First-principles data

According to r2SCAN+U and HSE06, Mn₃TeO₈ (P1) (remark: signs depend on the cell's orientation) has a piezoelectric stress coefficient (e21) of 0.00 C/m², a piezoelectric stress coefficient (e22) of 0.07 C/m², a piezoelectric stress coefficient (e23) of 0.06 C/m², a piezoelectric stress coefficient (e24) of -0.22 C/m², a piezoelectric stress coefficient (e25) of -0.28 C/m² and a piezoelectric stress coefficient (e26) of 0.04 C/m².